First-principles data

rev-vdW-DF2 predicts that RuO$_{4}$ adsorbed on CH$_{3}$-precovered Ru(0001) with 5.9 CH$_{3}$ per nm² (simulation cell of 1.02 nm² in the surface plane) (remark: this method missed its lab check on clean surfaces; an adsorbed state may be short-lived; it may split as it lands; a ligand has nearly left the adsorbed molecule) has a ΔE$_{ads}$ relative to the clean surface (positive = weaker adsorption) of 0.91 eV.

r2SCAN+rVV10//rev-vdW-DF2 gives adsorbed AlH(CH$_{3}$)$_{2}$ on Al-terminated Al$_{3}$Ti(110) carrying 10.0 pre-adsorbed Cl per nm² (simulation cell of 1.4 nm² in the surface plane) (remark: the same calculation in rev-vdW-DF2 missed its lab check on clean surfaces; the surface itself rearranges; an adsorbed state may be short-lived; the layer has a lower arrangement that the search missed; may include a further rebuilding of the surface; it binds differently on the clean surface) a ΔE$_{ads}$ relative to the clean surface (positive = weaker adsorption) of 0.28 eV.

rev-vdW-DF2 gives Si2Cl6 adsorbed on Si-terminated CoSi2(111) precovered with 2.7 Me-amd per nm² (1.49 nm² cell, Me-amd: N,N'-dimethylacetamidinate) (remark: this method missed its lab check on clean surfaces; the layer has a lower arrangement that the search missed; the clean surface's cell may differ in width) a ΔE$_{ads}$ relative to the clean surface (positive = weaker adsorption) of -0.07 eV.

RPBE//rev-vdW-DF2 gives HCO on Ir(111) in the presence of preadsorbed EtCp (1.9 ligands/nm²) (simulation cell of 1.61 nm² in the surface plane) (remark: the same calculation in rev-vdW-DF2 missed its lab check on clean surfaces; the clean surface's cell may differ in width) a ΔE$_{ads}$ relative to the clean surface (positive = weaker adsorption) of 0.19 eV.

RPBE//rev-vdW-DF2 gives SiH$_{3}$CH$_{3}$ adsorbed on the mixed cobalt/silicon-terminated (100) face of CoSi already covered with 8.5 chlorine atoms per square nanometer (simulation cell of 1.17 nm² in the surface plane) (remark: the same calculation in rev-vdW-DF2 missed its lab check on clean surfaces; the surface itself rearranges; it may split as it lands; it binds differently on the clean surface) a ΔE$_{ads}$ relative to the clean surface (positive = weaker adsorption) of 0.67 eV.

RPBE//rev-vdW-DF2 gives a chemisorbed H atom on acac-modified Mo(321) (ligand density 2.4 nm⁻²) (1.67 nm² cell, acac: acetylacetonate) (remark: the same calculation in rev-vdW-DF2 missed its lab check on clean surfaces; the clean surface's cell may differ in width) a ΔE$_{ads}$ relative to the clean surface (positive = weaker adsorption) of 0.07 eV.

RPBE//rev-vdW-DF2 predicts that Si3H8 adsorbed on Ni/Si-terminated NiSi(111) precovered with 6.9 Cl per nm² (1.16 nm² cell) (remark: the same calculation in rev-vdW-DF2 missed its lab check on clean surfaces; an adsorbed state may be short-lived; it binds differently on the clean surface) has a ΔE$_{ads}$ relative to the clean surface (positive = weaker adsorption) of 0.37 eV.